Computed values

| compound | symmetry | theory | result |
|---|---|---|---|
| KSn | I4_1/acd | DFT-r2SCAN | stiffness matrix element C11 24.0 GPa; stiffness matrix element C12 9.3 GPa; stiffness matrix element C13 9.0 GPa; stiffness matrix element C33 28.4 GPa; stiffness matrix element C44 9.9 GPa; stiffness matrix element C66 10.2 GPa |
| Au3In2Si | Cmcm | DFT-r2SCAN | absorptive part of the interband relative permittivity at 3 eV 8.7; absorptive part of the interband relative permittivity at 5 eV 4.2 |
| Zr5Si2Bi2 | Cmce | DFT-r2SCAN | worst-axis resistivity scaling figure of merit ρ_0 × λ 45.6 ×10⁻¹⁶ Ω m² |
| TiTe (titanium monotelluride) | P6_3/mmc | DFT-r2SCAN | absorptive part of the interband relative permittivity at 0.5 eV 37; absorptive part of the interband relative permittivity at 0.75 eV 23; absorptive part of the interband relative permittivity at 1 eV 19; absorptive part of the interband relative permittivity at 1.25 eV 18; absorptive part of the interband relative permittivity at 1.5 eV 12; absorptive part of the interband relative permittivity at 2 eV 8.2 |
| CuAlP2Se6 | R3 | r2SCAN+rVV10 | energy offset between the first and second valence bands 0.00 eV |
| Sr8In2P | C2/m | DFT-r2SCAN | d ln μ/d ln V of the magnetic moment μ -0.34; bulk modulus 16.4 GPa |
| SrIrPtAl2 | P4/nmm | DFT-r2SCAN | bare intraband plasma frequency ħω_p 4.48 eV; smallest eigenvalue of the unscreened plasma frequency tensor 3.10 eV; lowest plasmon frequency 14.12 eV; negative of the ratio of the real to the imaginary part of the permittivity at 633 nm 0.28; solar absorptance of an opaque sample 39 %; daylight transmission at 10 nm thickness 24 % |
| C15H11MnN12 | P-1 | r2SCAN+rVV10 | E above hull 303 meV atom⁻¹; cohesive energy (E_coh) 5.08 eV per atom; density 1.68 g cm⁻³ |
| Ti2V3Mn | R-3m | DFT-r2SCAN | number of 3d electrons per titanium atom in filled states 2.9; occupied Ti 3d band center relative to the Fermi level -1.03 eV; number of 3d electrons per vanadium atom in filled states 4.0; occupied V 3d band center relative to the Fermi level -1.34 eV; number of 3d electrons per manganese atom in filled states 6.0; occupied Mn 3d band center relative to the Fermi level -1.56 eV |
| Y2VB6 | P6/mmm | DFT-r2SCAN | d ln μ/d ln V of the magnetic moment μ 3.04; bulk modulus 179 GPa |
| Ti2Mo2Rh | I4/mmm | DFT-r2SCAN | Mo–Mo nearest-neighbor distance 2.67 Å; shortest Ti–Rh distance 2.70 Å |
| C26H18N6PtS4 | P-1 | r2SCAN+rVV10 | heat of formation 0.08 eV per atom |
| CsK2PaF8 | I-4m2 | r2SCAN with spin–orbit coupling | valence-band spin splitting Δ_v 6 meV; conduction-band spin splitting 0.00 meV |
| Ca2Ni2Ga | Immm | DFT-r2SCAN | modulus of elasticity in shear 31.4 GPa; modulus of elasticity in tension 80.1 GPa; ν 0.28; density 4.60 g cm⁻³; bulk modulus 57.8 GPa; universal elastic anisotropy index 0.45 |
| PN2H (phospham) | P2_12_12_1 | DFT-r2SCAN | average volume of phosphorus atoms by Bader partitioning 3.3 Å³; average volume of nitrogen atoms by Bader partitioning 16.2 Å³; average volume of hydrogen atoms by Bader partitioning 3.0 Å³ |
| RhPt | I4_1/amd | DFT-r2SCAN | R at λ = 450 nm 77 %; R at λ = 550 nm 80 %; R at λ = 633 nm 81 %; R at λ = 650 nm 81 % |